Calculated properties

r2SCAN+rVV10 with HSE06 band edges predicts that an indium niobate (110)/magnesium sulfide (100) heterostructure has a valence band offset of the film with respect to the substrate of -1.82 eV and a conduction band offset of the film with respect to the substrate of -0.786 eV.
r2SCAN+rVV10 gives neodymium oxide (0001) with a V3Ge(111) overlayer (remark: this method failed a lab check: work of separation) a work of separation (WoS) of 2.83 J m-2.
r2SCAN+rVV10 gives zinc cyanamide (110) with a Co2MnSi(110) overlayer a shortest film–substrate distance of 2.07 angstrom and an interfacial dipole shift of -0.502 eV.
r2SCAN+rVV10 with HSE06 band edges gives a vanadium pentoxide (001)/cubic boron nitride (110) heterostructure a valence band offset of the film with respect to the substrate of -1.44 eV and a conduction band offset of the film with respect to the substrate of -4.40 eV.
r2SCAN+rVV10 with HSE06 band edges gives an aluminum carbide (0001)/hexagonal boron nitride (0001) heterostructure a valence band offset of the film with respect to the substrate of 2.40 eV and a conduction band offset of the film with respect to the substrate of -0.976 eV.
r2SCAN+rVV10 predicts that zinc diselenide (110) with a cubic zinc sulfide (110) overlayer has a work of separation (WoS) of 0.563 J m-2, a shortest film–substrate distance of 2.28 angstrom and an interfacial dipole shift of -0.0864 eV.
r2SCAN+rVV10 gives bilayer NiS2 (remark: this method failed a lab check: work of separation) a reversible work of separation per unit interface area of 0.445 J m-2.
r2SCAN+rVV10 with HSE06 band edges gives monolayer molybdenum sulfide selenide stacked on monolayer lead iodide (remark: this method failed a lab check: barrier for holes) a valence band offset of the bottom layer with respect to the top layer of -0.505 eV.
r2SCAN+rVV10 with HSE06 band edges gives P63/mmc WSe2(0001) on P-4m2 InGaAs2(112) [zincblende (110)] a valence band offset of the film with respect to the substrate of -0.198 eV and a conduction band offset of the film with respect to the substrate of 0.658 eV.
r2SCAN+rVV10 predicts that silicon disulfide (110) with a silver zinc tin sulfide (001) overlayer, lattice match 2 has a work of separation (WoS) of 0.238 J m-2, a shortest film–substrate distance of 2.70 angstrom and an interfacial dipole shift of 0.804 eV.
r²SCAN gives Nb3Zr on amorphous ZrO2 (remark: a learned potential made the glass) a workfunction of the detached gate metal of 3.65 eV and an unrelaxed W_sep of 3.56 J m-2.
r2SCAN+rVV10 gives Ag2SiS3(001) with a MgAg(100) overlayer (remark: this method failed a lab check: work of separation) a work of separation (WoS) of 1.08 J m-2.
r2SCAN+rVV10 predicts that chromium(110)/TaN-terminated ε-TaN-structured tantalum nitride (11−21) has an interfacial cleavage energy of 3.49 J m-2, an adhesion work (no more than twice the surface energy of the metal) of 3.49 J m-2, a Young's contact angle of 83.5 deg and a film–substrate separation of 2.07 angstrom.
r2SCAN+rVV10 predicts that zirconium trisulfide (001) with a Mo3Ge(110) overlayer has a shortest film–substrate distance of 2.36 angstrom and an interfacial dipole shift of -0.811 eV.
r2SCAN with HSE06 band edges predicts that a hafnium digermanide contact to aluminum antimonide (001) (remark: this method failed a lab check: a barrier's change between two contacts on one III–V crystal; this method failed a lab check: a barrier's change between two nitrides or other such compounds on Si or Ge) has an electron injection barrier of 1.04 eV and a hole injection barrier of 0.531 eV.
r2SCAN with HSE06 band edges gives aluminum on an alumina substrate (remark: a learned potential made the glass; doubtful) a hole injection barrier of 4.61 eV.
r²SCAN predicts that a strontium contact to InGaP2(001) has an areal energy density of the interface of -2.75 J m-2.
r2SCAN+rVV10 predicts that zinc oxide (11-20) with an AlInP2(112) [zincblende (110)] overlayer has a work of separation (WoS) of 1.29 J m-2, a shortest film–substrate distance of 1.67 angstrom and an interfacial dipole shift of 0.146 eV.
r2SCAN+rVV10 with HSE06 band edges predicts that a platinum diphosphide (100)/strontium titanate (100) heterostructure has a valence band offset of the film with respect to the substrate of 2.47 eV and a conduction band offset of the film with respect to the substrate of 0.888 eV.
HSE06 with spin-orbit coupling where it matters, at 300 K predicts that Cd2Ge2AsP3 (#5) has a m*_DOS,e (HSE06) of 0.09 mₑ.
HSE06 with spin–orbit coupling predicts that Hg0.3125Zn0.4375Cd0.25S/GaAs on GaAs(110) has a valence band offset of the first layer with respect to the second layer of -1.17 eV, a computed energy gap of the first layer of 1.83 eV and a computed energy gap of the second layer of 1.30 eV.
r2SCAN+rVV10 predicts that lead(111)/Ta-terminated ditantalum nitride (10−11) has an interfacial cleavage energy of 2.63 J m-2, an adhesion work (no more than twice the surface energy of the metal) of 0.931 J m-2, a Young's contact angle of 0 deg and a film–substrate separation of 1.73 angstrom.
r2SCAN+rVV10 predicts that magnesium germanide (111) with an iron palladium (101) overlayer has a shortest film–substrate distance of 2.58 angstrom and an interfacial dipole shift of 2.02 eV.
r2SCAN+rVV10 with HSE06 band edges predicts that Fm-3m Pt(111) on P-3m1 Pr2O2S(0001), fit 4 (remark: this method failed a lab check: a barrier's change between two metals on one substrate; 4f levels left out) has an electron injection barrier of 2.25 eV and a hole injection barrier of 1.63 eV.
r²SCAN gives Sr2YO3 (#71) a formation energy from the elements of -2.96 eV/atom.
r2SCAN+rVV10 gives strontium oxide (100) with a cadmium telluride (110) overlayer a work of separation (WoS) of 0.386 J m-2, a shortest film–substrate distance of 2.22 angstrom and an interfacial dipole shift of 1.68 eV.
r2SCAN+rVV10 gives C2/c SrAl4O7(100) on C2/m Ga2O3(100) a work of separation (WoS) of 0.744 J m-2, a shortest film–substrate distance of 1.95 angstrom and an interfacial dipole shift of -0.979 eV.
r2SCAN+rVV10 gives distrontium silicide (001) with an YMg(100) overlayer (remark: this method failed a lab check: work of separation) a work of separation (WoS) of 1.13 J m-2.
r2SCAN+rVV10 gives ZnPdF6(01-12) with an IGZO(11-20) overlayer a work of separation (WoS) of 0.767 J m-2, a shortest film–substrate distance of 1.84 angstrom and an interfacial dipole shift of -1.36 eV.
r²SCAN predicts that the (102) surface of ZrCuGe2 (P4/nmm) has a surface formation energy of 1.49 J m-2.
r2SCAN+rVV10 with HSE06 band edges predicts that Fm-3m TiN(100) on P21/c Ba3As14(001) (remark: this method failed a lab check: a barrier's change between two metals on one substrate) has an electron injection barrier of 0.965 eV and a hole injection barrier of 0.794 eV.
r2SCAN+rVV10 predicts that titanium trialuminide (001) with a vanadium monoboride (010) overlayer has a work of separation (WoS) of 4.43 J m-2, a shortest film–substrate distance of 2.37 angstrom and a work function of the film minus that of the substrate of -0.433 eV.